DFT results

compound & symmetry & case & functional & remark & surface energy per unit area [J/m2] \\
\hline
LiCr4N5 & R-3m & (10-14) surface & r²SCAN & - & 1.7 \\
pyrochlore aluminum fluoride(100) surface & - & - & r²SCAN & - & 0.9 \\
BiBO$_{3}$ (bismuth orthoborate) & P2$_{1}$2$_{1}$2$_{1}$ & (100) slab & r²SCAN & - & 0.6 \\
CdY$_{2}$Se$_{4}$(101) surface & Pnma & - & r²SCAN+rVV10 & - & 0.7 \\
Sc6AgPb & P-6m2 & (10-10) surface & r²SCAN & - & 1.1 \\
SnRu$_{4}$Ge$_{2}$Si(102) surface & P1 & - & r²SCAN & - & 1.7 \\
Sr32Ge7RuN32 & C2 & (13-1) surface & r²SCAN & - & 0.8 \\
Ni$_{7}$GeN(001) surface & Pmma & - & r²SCAN & - & 0.4 \\
Pd$_{4}$CaBaSi$_{4}$(001) surface & Pmma & another cut & r²SCAN & - & 0.9 \\
SnGe$_{5}$(11$\bar{1}$) surface & P$\bar{1}$ & - & r²SCAN+rVV10 & - & 1.2 \\
TaTi$_{3}$O$_{3}$N(11$\bar{2}$0) surface & P$\bar{6}$2m & - & r²SCAN & - & 1.8 \\
MgSb2O6 & P42/mnm & (110) surface & r²SCAN & - & 1.4 \\
SiB6CP6 & R3m & (01-12) surface & r²SCAN+rVV10 & may be polar & 2.5 \\
VGa3 & I4/mmm & (112) surface & r²SCAN+rVV10 & - & 1.5 \\
CuHfSi(001) surface & Pnma & - & r²SCAN & - & 2.1 \\
LiCaAlN2 & P21/c & (102) surface & r²SCAN & - & 1.1 \\